Calculated properties

When Tl2Ga2Se3S in C2/c is calculated with r²SCAN, the density is 6.12 g/cm^3, the E_compound − E_competing phases is 7 meV per atom and the atomisation energy per atom is 3.26 eV per atom. We ran a search for hops corrected in HSE06 (with a learned potential, which alone relaxed some or all structures) on lead(II) oxide in Ibam, No. 72 (ion: O, by: vacancy, directions: 1) (remark: here with no correction for the supercell's size) and found that its HSE06 migration energy for vacancy-mediated O diffusion along the most favorable pathway is 0.16 eV. When BiSr2 in I4/mmm, No. 139 is calculated with r²SCAN, the density is 5.38 g/cm^3, the E_compound − E_competing phases is 24 meV per atom, the atomisation energy per atom is 2.90 eV per atom and the density of states at the Fermi level is 0.30 per eV per atom. Measurements on it find a density of 5.75 g/cm³ (La2Sb type, X-ray diffraction). When As15Ga17 in I-43m, No. 217 is calculated with r2SCAN+rVV10, the density is 5.30 g/cm^3, the E_compound − E_competing phases is 47 meV per atom, the atomisation energy per atom is 3.41 eV per atom and the density of states at the Fermi level is 0.18 per eV per atom. We ran r2SCAN+U on a (010)-oriented surface of Mo2O8RhSc in Immm, No. 71 (on: cation) and found that its CO adsorption energy at a metal or metalloid cation site is -1.86 eV, its H2O adsorption energy at a metal or metalloid cation site is -1.11 eV and its E_ads(CO) − E_ads(H2O) on a metal or metalloid ion is -0.75 eV. We ran r2SCAN+rVV10 on Sb2ZnZr5 in Cmcm, No. 63 and found that its density is 7.37 g/cm^3, its E_compound − E_competing phases is 46 meV per atom, its atomisation energy per atom is 5.29 eV per atom and its density of states at the Fermi level is 0.56 per eV per atom. When the (001) surface of Li2Mg3Ti5O3N5F2 in P4/mmm is calculated with r²SCAN (remark: on the MgO side of (001), next to Mg), the ΔE‡_diss from H2(g) (r²SCAN) is 2.18 eV, the ETS for H2 dissociation in r2SCAN is 2.18 eV and the adsorption energy ΔE_ads of H2 dissociated into neighboring fragments, calculated with r2SCAN is 1.99 eV. When Ag4Se5Te in I4/m, No. 87 is calculated with r²SCAN, the average volume per atom is 22 Å³/atom. When a (010)-oriented surface of B4LaMo in Cmmm, No. 65 is calculated with r2SCAN+rVV10, the surface energy σ is 2.4 J m-2. We ran vdW-DF-cx on ClEr3O3Se in R-3m, No. 166 and found that its interlayer slip barrier per unit area is 0.70 meV/Å^2 and its energy barrier for interlayer sliding at the more resistant gap if two exist is 0.70 meV/Å^2. We ran r²SCAN on Ni7Ir2Al8Si2 in R-3m and found that its net spin moment is 0.0 μ_B/atom. We ran r²SCAN on LiMn6Si6 in P6/mmm, No. 191 and found that its density is 4.95 g/cm^3, its E_compound − E_competing phases is 83 meV per atom, its atomisation energy per atom is 4.01 eV per atom and its density of states at the Fermi level is 0.34 per eV per atom. We ran HSE06 with spin-orbit coupling on kesterite copper cadmium germanium sulfide and found that its HSE06 direct–fundamental gap difference including SOC is 0.00 eV and its Eg(HSE06) − Eg(HSE06+SOC) is 0.01 eV. We ran r²SCAN on AlMgP2Rb in P21/c, No. 14 and found that its ΔHf is -0.8 eV per atom. When CoPt2 in I4/mmm is calculated with r²SCAN, the ΔHf is -0.2 eV per atom. When a (210)-oriented surface of pyrite-type platinum dibismuthide in Pa-3, No. 205 is calculated with r2SCAN+rVV10, the surface energy σ is 0.9 J m-2. We ran r²SCAN on MnCo in Cmmm and found that its net spin moment is 0.0 μ_B/atom. We ran r²SCAN on La16Ni8O33 in I-4, No. 82 and found that its density is 7.06 g/cm^3, its E_compound − E_competing phases is 11 meV per atom, its atomisation energy per atom is 6.34 eV per atom and its density of states at the Fermi level is 0.01 per eV per atom. When AgHoO2 in R-3m, No. 166 is calculated with HSE (remark: 4f levels left out), the computed band gap is 3.7 eV. When SrZnO2 in Pnma is calculated with r²SCAN, the ΔHf is -2.3 eV per atom. We ran r²SCAN on MoN8Ti7 in P63/mmc, No. 194 and found that its ΔHf is -1.7 eV per atom. We ran r²SCAN on a (10-10)-oriented surface of nickeline (nickel arsenide) (spin polarization neglected) and found that its surface energy σ is 0.9 J m-2. When silicon carbide in Pnma, No. 62 (gap: HSE06, wavelength: 589, thickness: 500) is calculated with r2SCAN with independent particles and HSE06's gap, at 589 nm, the n at 589 nm (for ħω < direct Eg) is 2.57 and the optical birefringence at λ = 589 nm (provided ħω is below the direct bandgap) is 0.062. When a (001)-oriented surface of Cs3S12Sc8 in P2/m, No. 10 is calculated with r2SCAN+rVV10, the surface energy σ is 0.4 J m-2. We ran r²SCAN on NiAu7In in P312 (slab: large) (remark: −1.19 eV on another face) and found that its E_ads(H) − E_ads(O) (r2SCAN) is -2.37 eV. When a (001)-oriented surface of N3Sr2Ta in Cmcm, No. 63 is calculated with r²SCAN, the surface energy σ is 1.1 J m-2. We ran HSE on beta-zinc tetraborate and found that its bulk modulus calculated with the HSE06 hybrid functional is 237 GPa, its shear modulus (HSE06) is 141 GPa and its elastic modulus E at the HSE06 level is 352 GPa. We ran r2SCAN+rVV10 on BaLa12 in P-3, No. 147 and found that its density is 5.90 g/cm^3, its E_compound − E_competing phases is 15 meV per atom, its atomisation energy per atom is 4.08 eV per atom and its density of states at the Fermi level is 1.06 per eV per atom. We ran r²SCAN on BeIr6Y2 in Fm-3m, No. 225 and found that its ΔHf is -0.6 eV per atom. When Ni4V3 in I4/mmm, No. 139 is calculated with r²SCAN, the density is 8.06 g/cm^3, the E_compound − E_competing phases is 53 meV per atom, the atomisation energy per atom is 4.82 eV per atom and the density of states at the Fermi level is 0.84 per eV per atom. When GaHfSe3 in C2/m is calculated with HSE, the computed min. direct gap is 1.21 eV and the computed energy gap including spin-orbit interaction is 1.09 eV. We ran r²SCAN on AlCuP4Si2 in I-4, No. 82 and found that its average volume per atom is 18 Å³/atom.